{"compound": "monoclinic La2Ru2CPb2", "space_group": "C2/m", "system": "P = 2 GPa", "method": "DFT-PBEsol", "atomic volume [Å^3/atom]": 22}
{"compound": "monoclinic Li8Se3SO16", "space_group": "P2", "method": "mBJ", "electron band mass [m₀]": 1.22}
{"compound": "tetragonal Pb4HgS4Te", "space_group": "I4/m", "method": "mBEEF", "computed band gap Eg [eV]": 0.0}
{"compound": "hexagonal Ti2Sb", "space_group": "P63/mmc", "method": "hybrid DFT (HSE06)", "atomic volume [Å^3/atom]": 18}
{"compound": "tetragonal BiNbO4 (bismuth orthoniobate)", "space_group": "I41/a", "method": "SCAN", "electron band mass [m₀]": 0.96}
{"compound": "orthorhombic Au2CdGeS4", "space_group": "Pmn21", "system": "biaxially strained by +0.8% in the (100) plane", "method": "DFT-PBEsol", "remark": "doubtful", "direction-averaged hole mass mh (harmonic mean) [m₀]": 0.728}
{"compound": "monoclinic Ca4Ni4Al", "space_group": "C2/m", "method": "DFT-PBEsol", "remark": "doubtful", "average DOS within approximately ±0.2 eV of the Fermi level [states/eV per atom]": 0.518}
{"compound": "orthorhombic Mg5Co6Al", "space_group": "Immm", "method": "DFT-PBEsol", "average DOS within approximately ±0.4 eV of the Fermi level [states/eV per atom]": 1.186, "spin polarization near EF [%]": -51.44, "VRH shear modulus G [GPa]": 52.13, "E_VRH [GPa]": 132.9, "largest on-site spin moment [μ_B]": 1.018, "νH": 0.275}
{"compound": "HfVMo2N2", "space_group": "Amm2", "method": "HISS", "computed band gap Eg [eV]": 0.0}
{"compound": "TiSi", "space_group": "Cmmm", "system": "+0.5% uniaxial strain along [001]", "expt.": "unstrained TiSi (Pnma): density = 4.21 g/cm³ (X-ray)", "method": "DFT (r2SCAN)", "cell parameter a [Å]": 3.648, "b-axis lattice constant [Å]": 4.127, "lattice parameter c [Å]": 3.824, "crystal density [g/cm^3]": 4.381, "⟨dNN⟩ [Å]": 2.643, "shortest bond length from Si to its first coordination sphere [Å]": 2.643}
{"compound": "trigonal CsCaBiBr6", "space_group": "P-31c", "method": "PET-OMAD-S (machine-learned potential)", "atomic volume [Å^3/atom]": 42}
{"compound": "trigonal Zr2Nb3CrN6", "space_group": "P3m1", "method": "hybrid DFT (HSE06)", "computed band gap Eg [eV]": 0.0}
{"compound": "hexagonal LiNbO2 (lithium niobite)", "space_group": "P63/mmc", "system": "uniaxially strained by -1.2% along [11-20]", "method": "hybrid DFT (HSE06)", "mean lateral strain ε_lat [%]": 0.241}
{"compound": "tetragonal PbSnS2", "space_group": "P4/mmm", "method": "BEEF-vdW", "formation energy per atom [eV per atom]": -0.6}
{"compound": "orthorhombic PbZrO3 (lead zirconium oxide)", "space_group": "Amm2", "system": "uniaxially strained by +1.5% along [001], zero transverse strain", "method": "DFT-PBEsol", "direction-averaged hole mass mh (harmonic mean) [m₀]": 0.592, "total energy per atom referenced to zero strain [meV atom⁻¹]": 1.766, "uniaxial stress (+ tensile, − compressive) [GPa]": 2.548}
{"compound": "monoclinic RuIrCu3Al5", "space_group": "Cm", "method": "SevenNet-0 (machine-learned potential)", "formation energy per atom [eV per atom]": -0.5}